DFT results

Au2Pt7 (0001) (P-31m), slab thickness = 13.7 Å | WC (remark: doubtful: it includes the strain energy of another functional's geometry) | surface energy γ: 1.8 J/m2
Ti5Ni4P4 (P-1), neutral Ti vacancy (11-fold site), 26-atom cell, from the pure elements | BEEF-vdW (remark: doubtful: it includes the strain energy of another functional's geometry) | ΔE_f: 3.1 eV
Ti3Rh3Pt3CuPd2 (P-1) | r2SCAN meta-GGA | crystallographic density D_x: 12.70 g/cm3 | average distance from each atom to its closest neighbor: 2.660 angstrom | a-axis lattice constant: 5.385 angstrom | b: 5.453 angstrom | lattice parameter c: 6.674 angstrom | mean Pd–neighbor distance (12 nearest neighbors): 2.735 angstrom
LaOAt (P4/nmm) | r²SCAN+D3(BJ) | computed E_g: 3.4 eV